C on O's site next to interstitial H in monoclinic ZrO2 [P21/c] (charge 0, spin 1/2, on the O site with 3 Zr at a mean 2.09 Å, about C1 symmetry, nucleus: Zr with 6 O at 2.04 to 2.29 Å and 1 C at 2.33 Å, 2.33 Å from the atom with the most spin) was studied in r2SCAN on HSE06 geometries (remark: this charge is never the stable one; the isotropic part lacks core polarization; in a test radical the isotropic part was over 25% off the all-electron value), where its ⁹¹Zr dipolar hyperfine term T (A∥ = a_iso + 2T) equals -6.36 MHz.